interstitial H near the h-BN/monolayer WSe2 interface, 3.3 Å into the h-BN from interface 2, bonded to 1 N at charge +1, bonded to 2 B at charge -1 / HISS (remark: one site in one model; shallow levels aren't counted; includes a wider rearrangement of the stack) / most stable charge state for EF at the valence band maximum of monolayer WSe2 1 e / equilibrium charge state (EF at the 1L-WSe2 CBM) -1 e